First-principles data

When the band of the O-H stretch of weakly hydrogen-bonded OH bonded to Si (the lower in wavenumber of 2 such; one mode per cell) at the reacting site before the step In-O-H* + HfCl4 → In-O-HfCl3* + HCl (earlier: InMe3 binds at O-H and loses Me as CH4, then H2O replaces the grafted group's Me with OH, releasing CH4 (twice)) on α-cristobalite SiO$_{2}$(101) with a single-silanol density of 4.9 nm⁻² (cell covering 1.6 square nanometres) is calculated with PBEsol (remark: such values missed their lab check in r2SCAN+rVV10), the harmonic vibrational wavenumber ν̃ is 3491 cm^-1.